Computed values

With r²SCAN+rVV10, we obtain for atomic N adsorbed on bare Si(111), with adatoms and rest atoms (2×2) (surface coverage 0.65 /nm²) a surface deformation energy of 0.51 eV, an interaction term of the adsorption energy, with adsorbate and surface in their deformed geometries of -5.69 eV, a non-local van der Waals contribution to the adsorption energy of -0.05 eV, a ΔZPE_ads of 0.10 eV and a largest harmonic wavenumber of the adsorbed species of 962 cm⁻¹.
With r²SCAN+rVV10, we obtain for EtOH adsorbed on AlN(10-10), with one OH on each top Al and one H on each top N (coverage 1.08 per nm², intact) (remark: the surface is metastable, as it has a lower form) a surface deformation energy of 0.28 eV, a molecular deformation energy on adsorption of 0.05 eV, an interaction term of the adsorption energy, with adsorbate and surface in their deformed geometries of -1.07 eV and a non-local van der Waals contribution to the adsorption energy of -0.23 eV.
Calculations on SiH3(NMe2) adsorbed on amorphous Ta2O5 with 4.7 OH per nm² (coverage 0.79 per nm², intact) with r²SCAN+rVV10 (remark: one small patch, and a learned potential made the glass; the surface is metastable, as it has a lower form) yield a surface deformation energy of 0.40 eV, a molecular deformation energy on adsorption of 0.25 eV, an interaction term of the adsorption energy, with adsorbate and surface in their deformed geometries of -1.94 eV and a non-local van der Waals contribution to the adsorption energy of -0.53 eV.
Calculations on OH adsorbed on a bare anatase TiO2(001) slab (coverage 0.78 × 10¹⁴ cm⁻², molecular state) with r²SCAN+rVV10 (remark: the real surface's reconstruction is left out; the surface is metastable, as it has a lower form; a bond of the surface opens) yield a surface deformation energy of 2.97 eV, a molecular deformation energy on adsorption of 0.06 eV, an interaction term of the adsorption energy, with adsorbate and surface in their deformed geometries of -5.46 eV, a non-local van der Waals contribution to the adsorption energy of -0.06 eV, a ΔZPE_ads of 0.12 eV and a largest harmonic wavenumber of the adsorbed species of 2574 cm⁻¹.